DFT results

tetragonal ordered ZnSe0.5S0.5 (P-4m2); G₀W₀@r²SCAN; calculated minimum direct gap minus fundamental gap from G0W0, excluding exciton binding: 0.00 eV
Co2Si-type distrontium germanide; G₀W₀@r²SCAN; calculated minimum direct gap minus fundamental gap from G0W0, excluding exciton binding: 0.00 eV
monoclinic InSTe (P21/c); G₀W₀@r²SCAN; calculated minimum direct gap minus fundamental gap from G0W0, excluding exciton binding: 0.18 eV
triclinic Al2BaS6Si (P1); G₀W₀@r²SCAN; calculated minimum direct gap minus fundamental gap from G0W0, excluding exciton binding: 0.11 eV
C11H15BF2 (P-1); G₀W₀@r²SCAN; calculated minimum direct gap minus fundamental gap from G0W0, excluding exciton binding: 0.14 eV
K2Ca3Si3O10 (P-1); G₀W₀@r²SCAN; calculated minimum direct gap minus fundamental gap from G0W0, excluding exciton binding: 0.16 eV
BeAl2SiN4 (Pmn21); G₀W₀@r²SCAN; calculated minimum direct gap minus fundamental gap from G0W0, excluding exciton binding: 0.04 eV
beta-Al2TiO5 (Cmcm); G₀W₀@r²SCAN; calculated minimum direct gap minus fundamental gap from G0W0, excluding exciton binding: 0.23 eV
YScO3 (Pnma); G₀W₀@r²SCAN; calculated minimum direct gap minus fundamental gap from G0W0, excluding exciton binding: 0.04 eV
La3SiO2N3 (Fmm2); G₀W₀@r²SCAN; calculated minimum direct gap minus fundamental gap from G0W0, excluding exciton binding: 0.18 eV
rhombohedral Al2S6Zn3 (R3); G₀W₀@r²SCAN; calculated minimum direct gap minus fundamental gap from G0W0, excluding exciton binding: 0.00 eV
wolframite-type magnesium tungsten oxide (P2/c); G₀W₀@r²SCAN; calculated minimum direct gap minus fundamental gap from G0W0, excluding exciton binding: 0.03 eV
La3InO6 (Cmc21); G₀W₀@r²SCAN; calculated minimum direct gap minus fundamental gap from G0W0, excluding exciton binding: 0.09 eV
orthorhombic Ba2CdTe3 (Pnma); G₀W₀@r²SCAN; calculated minimum direct gap minus fundamental gap from G0W0, excluding exciton binding: 0.00 eV
LaSnF7 (P21/c); G₀W₀@r²SCAN; calculated minimum direct gap minus fundamental gap from G0W0, excluding exciton binding: 0.00 eV
monoclinic wolframite scandium niobate; G₀W₀@r²SCAN; calculated minimum direct gap minus fundamental gap from G0W0, excluding exciton binding: 0.04 eV
Li2ZrTeO6 (R3); G₀W₀@r²SCAN; calculated minimum direct gap minus fundamental gap from G0W0, excluding exciton binding: 0.33 eV